Computed values

## HfVGa (space group P4/nmm)
HSE06 results
calculated band gap: 0.00 eV

## SnAsTe3, P incorporated on the As sublattice in a sheet, 1/7 substitution
r2SCAN results
remark: doubtful: the cells may differ in a second way, such as a distortion that only some of them made, so their differences needn't come from the stated change
substitution energy: 0.35 eV

## Pt5Zn6 (space group Immm), neutral Pt-on-Zn antisite (12-fold site), 33-atom cell
r2SCAN results
DOS near E_F (about ±0.4 eV): 0.270 states/eV per atom

## orthorhombic CrPd5Au6 (space group Immm)
PET-OMat-S (machine-learned potential) results
remark: not the ground state; without LO-TO splitting
ω_max(Γ): 181 cm-1

## trigonal Ir2In3 (space group P-3m1)
PBEsol results
elastic tensor component C33: 280.0 GPa
elastic tensor component C44: 48.90 GPa
ν_H: 0.341
longitudinal acoustic velocity (polycrystalline average): 4.200 km s⁻¹
polycrystalline shear wave velocity: 2.065 km s⁻¹
θ_D from the mean sound velocity: 257.9 K

## tetragonal Pd7AlGe2 (space group I4/mmm), (100) facet, film thickness 6.0 Å
LDA results
calculated band gap: 0.00 eV

## tetragonal NbCo3Al2 (space group P4/mmm), Ge incorporated on the Al sublattice, 1/8 substitution
PET-OMAD-S (machine-learned potential) results
substitution energy: 0.46 eV

## β-NaFeO2-type LiInS2, (100) facet, film thickness 6.9 Å
optB88-vdW results
remark: doubtful: it includes the strain energy of another functional's geometry
specific surface energy: 0.63 J m-2